Calculated properties

- tetragonal Ba₂MgAg₃Sb₄ (space group #115): r2SCAN+rVV10 mean Bader charge (Ba) 1.32 e, mean Bader charge (Mg) 1.55 e, mean Bader charge (Ag) -0.26 e, mean Bader charge (Sb) -0.85 e
- Rh2TaSi (space group I4/mmm): r2SCAN mean Bader charge (Rh) -0.68 e, mean Bader charge (Ta) 1.46 e, mean Bader charge (Si) -0.10 e
- monoclinic Sc₅Hf (space group #12): r2SCAN mean Bader charge (Sc) 0.71 e, mean Bader charge (Hf) -3.24 e
- monoclinic NaTbIn₂Cl₆ (space group #14): r2SCAN+rVV10 mean Bader charge (Na) 0.88 e, mean Bader charge (Tb) 2.12 e, mean Bader charge (In) 0.82 e, mean Bader charge (Cl) -0.77 e
- orthorhombic Ba₂PtSi₃ (space group #69): r2SCAN mean Bader charge (Ba) 1.26 e, mean Bader charge (Pt) -1.51 e, mean Bader charge (Si) -0.34 e
- orthorhombic ScAgGa₂ (space group #62): r2SCAN mean Bader charge (Sc) 1.52 e, mean Bader charge (Ag) -0.62 e, mean Bader charge (Ga) -0.45 e
- monoclinic KLiZrTe₃ (space group #11): r2SCAN+rVV10 mean Bader charge (K) 0.81 e, mean Bader charge (Li) 0.86 e, mean Bader charge (Zr) 1.84 e, mean Bader charge (Te) -1.17 e
- monoclinic La₂CeYN₄ (space group #10): r2SCAN mean Bader charge (La) 1.70 e, mean Bader charge (Ce) 1.91 e, mean Bader charge (Y) 1.95 e, mean Bader charge (N) -1.81 e
- LaZr (space group Pbcm): r2SCAN mean Bader charge (La) 0.43 e, mean Bader charge (Zr) -0.43 e
- monoclinic KTcBr₃ (space group #12): r2SCAN+rVV10 mean Bader charge (K) 0.85 e, mean Bader charge (Tc) 0.84 e, mean Bader charge (Br) -0.56 e
- tetragonal Sr₂TaPt₇P₃ (space group #119): r2SCAN mean Bader charge (Sr) 1.42 e, mean Bader charge (Ta) 1.87 e, mean Bader charge (Pt) -0.57 e, mean Bader charge (P) -0.24 e
- CoTi3Te6 (space group R-3): r2SCAN mean Bader charge (Co) 0.41 e, mean Bader charge (Ti) 1.46 e, mean Bader charge (Te) -0.80 e
- tetragonal Pd₄Pt₄Ga (space group #139): r2SCAN mean Bader charge (Pd) 0.00 e, mean Bader charge (Pt) -0.21 e, mean Bader charge (Ga) 0.87 e
- Ba4Si3Br2 (space group P21/c): r2SCAN+rVV10 mean Bader charge (Ba) 1.26 e, mean Bader charge (Si) -1.14 e, mean Bader charge (Br) -0.81 e
- CaLaON (space group P4/mmm): r2SCAN mean Bader charge (Ca) 1.51 e, mean Bader charge (La) 1.86 e, mean Bader charge (O) -1.50 e, mean Bader charge (N) -1.87 e
- MgAgIn14 (space group P4/mmm): r2SCAN mean Bader charge (Mg) 1.42 e, mean Bader charge (Ag) -0.24 e, mean Bader charge (In) -0.08 e
- orthorhombic Ca₂Au₃Ga₅ (space group #72): r2SCAN mean Bader charge (Ca) 1.45 e, mean Bader charge (Au) -1.19 e, mean Bader charge (Ga) 0.14 e
- tetragonal SrTa₂O₆ (space group #123): r2SCAN mean Bader charge (Sr) 1.64 e, mean Bader charge (Ta) 3.07 e, mean Bader charge (O) -1.30 e
- orthorhombic Fe₂Ni₃Rh (space group #65): r2SCAN mean Bader charge (Fe) 0.48 e, mean Bader charge (Ni) -0.15 e, mean Bader charge (Rh) -0.52 e
- monoclinic Ba₂Cu₂ThSe₅ (space group #12): r2SCAN+rVV10 mean Bader charge (Ba) 1.45 e, mean Bader charge (Cu) 0.32 e, mean Bader charge (Th) 2.17 e, mean Bader charge (Se) -1.14 e
- Ba2RhO4 (space group I4/mmm): r2SCAN mean Bader charge (Ba) 1.55 e, mean Bader charge (Rh) 1.57 e, mean Bader charge (O) -1.17 e
- BiCr2TiO8 (space group Cmmm): r2SCAN+U mean Bader charge (Bi) 2.65 e, mean Bader charge (Cr) 2.02 e, mean Bader charge (Ti) 2.42 e, mean Bader charge (O) -1.14 e
- monoclinic Sr₂NiAs₂ (space group #12): r2SCAN mean Bader charge (Sr) 1.39 e, mean Bader charge (Ni) -0.31 e, mean Bader charge (As) -1.24 e
- Rb3PrBi2S6 (space group C2/m): r2SCAN+rVV10 mean Bader charge (Rb) 0.80 e, mean Bader charge (Pr) 1.97 e, mean Bader charge (Bi) 1.38 e, mean Bader charge (S) -1.19 e